1. orthorhombic Ag$_5$Al (Pmmn), silicon incorporated on the aluminum sublattice (SiAl), 1 in 4: r²SCAN (remark: doubtful: the k-mesh, or the interpolation on it, may be too coarse) a 3.980 Å, unit-cell parameter b 8.801 Å, c-axis lattice parameter 5.781 Å
2. tetragonal WFe$_3$Si$_2$ (P4/mmm): r²SCAN a 2.719 Å, c-axis lattice parameter 8.985 Å, ρ 10.19 g/cm3, mean nearest-neighbor separation 2.385 Å, average distance between W and its 12 nearest neighbours 2.659 Å